Compound & Symmetry & Case & Method & Remark & CBM effective mass [m0] \\
\hline
cubic Cl$_3$KMn & - & -3% (111) biaxial strain & GGA-PBEsol & doubtful & 2.40 \\
ClISn & Pnma & - & LDA & - & 0.44 \\
C$_4$H$_4$O$_2$ & P2$_1$ & pressurized to 1 GPa & LDA & - & 1.75 \\
F$_5$GaZn & Immm & +3% [100] uniaxial strain, lateral dimensions fixed & r²SCAN & - & 0.45 \\
C$_6$CoCs$_2$KN$_6$ & Fm$\bar{3}$m & - & r²SCAN & doubtful: two programs disagree under PBEsol & 5.56 \\
Hf$_3$O$_8$Ti & P$\bar{4}$m2 & - & GGA-PBEsol & - & 1.24 \\
alpha-AgGaO$_2$ & R$\bar{3}$m & +0.8% axial strain in the [0001] direction & WC & - & 0.30 \\
C$_{24}$H$_{14}$N$_2$O$_2$S$_2$ & P2$_1$/c & - & revTPSS & doubtful & 4.66 \\
CaCs$_2$S$_4$Zn$_2$ & C2/m & - & r2SCAN+D3(BJ)-ATM & doubtful & 0.32 \\
Al$_7$As$_2$N$_3$Sb$_2$ & P1 & - & PBEsol+D3 & doubtful & 0.36 \\
monoclinic tetrathiafulvalene (C$_6$H$_4$S$_4$) & - & pressurized to 1 GPa & rVV10 & doubtful & 1.36 \\
Al$_2$O$_6$Sr$_3$ & I4/mmm & -1.2% (100) biaxial strain & PBEsol+D3(BJ) & - & 0.56 \\
Li$_6$N$_8$NbPb$_4$Ta & C2 & - & rMGGAC & - & 0.61 \\
Al$_6$SSe$_3$Te$_2$ & P3m1 & +2% (0001) biaxial strain & HSE06+D3 & - & 0.44 \\
rock-salt AlN & - & +0.75% axial strain in the [001] direction & r²SCAN & - & 0.40 \\
Br$_6$CrMn$_2$ & C2/m & - & r2SCAN+rVV10 & doubtful & 1.96 \\